## CuSn2 (No. 62)
r2SCAN meta-GGA results
400–700 nm absorption cross section per volume of a sphere in water in the small-particle limit: 7.4 μm²/μm³
700–1350 nm absorption cross section per volume of a sphere in water in the small-particle limit: 1.8 μm²/μm³

## Rb2NaInBi2 (No. 72)
r2SCAN+rVV10 results
Rb 4p orbital occupancy per atom: 6.0
occupied Rb 4p band centre relative to the VBM: -12.20 eV
In 5s orbital occupancy per atom: 1.2
occupied In 5s band centre relative to the VBM: -5.16 eV
In 5p orbital occupancy per atom: 1.9
Bi 6s orbital occupancy per atom: 1.7

## Co3MnS4 (No. 215)
r2SCAN meta-GGA results
11 component of the elastic stiffness tensor in Voigt notation: 80.2 GPa
12 component of the elastic stiffness tensor in Voigt notation: 18.6 GPa
44 component of the elastic stiffness tensor in Voigt notation: 25.7 GPa

## ZrFe2SiP (I4mm)
r2SCAN meta-GGA results
ε′(633 nm): 2.5
imaginary part of the dielectric constant at a wavelength of 633 nm: 14

## K2SmTmTe4 (No. 10)
r2SCAN+rVV10 results
remark: 4f levels left out
convex hull distance ΔE_hull: 3 meV atom⁻¹
mass density: 5.38 g/cm^3
SOC-corrected formation energy: -1.633 eV/atom

## TaNb4Ni4P4 (I4/m)
r2SCAN meta-GGA results
R at λ = 450 nm: 50 %
R at λ = 550 nm: 51 %
R at λ = 633 nm: 53 %
R at λ = 650 nm: 53 %

## AgMo2O2(PO4)(P2O7) (No. 14)
r2SCAN+U results
density-of-states mass of conduction electrons: 6.5 m₀
conduction-band effective DOS at 300 K: 4.2e+20 cm⁻³
energy of the next same-spin conduction band above the lowest conduction band: 0.00 eV
E_CBM(opposite spin) − E_CBM: 0.10 eV
effective mass (holes): 3.7 m₀
valence band DOS mass: 3.6 m₀

## FrH2AsO4 (No. 43)
HSE06 hybrid DFT results
calculated minimum direct band gap: 5.79 eV
calculated band gap including spin-orbit coupling: 5.77 eV
calculated SOC-corrected minimum direct gap: 5.77 eV

## ZnCr3(SO4)6 (No. 146)
HSE06 hybrid DFT results
calculated minimum direct band gap: 0.83 eV

## Au6ZnAl2 (No. 69)
r2SCAN meta-GGA results
average volume per atom: 16 Å^3/atom

## La2Ni4As3P (No. 115)
r2SCAN meta-GGA results
plasma frequency ω_p: 3.65 eV
RMS Fermi velocity: 4.72 ×10⁵ m/s
figure of merit ρ_0λ: 18.6 ×10⁻¹⁶ Ω m²
lowest Drude plasma frequency: 2.67 eV
maximum Drude plasma frequency: 4.05 eV
ρ × λ (best axis): 14.7 ×10⁻¹⁶ Ω m²

## FeGeSe (P21/c)
r2SCAN shifted to the HSE06 gap results
calculated absorption onset relative to the band gap: 0.17 eV
photon energy at which the direct absorption coefficient reaches 10 μm⁻¹: 1.85 eV
589 nm absorption coefficient due to k-conserving transitions: 19 per μm
ideal PCE at 0.5 μm absorber thickness (direct transitions only): 27.0 %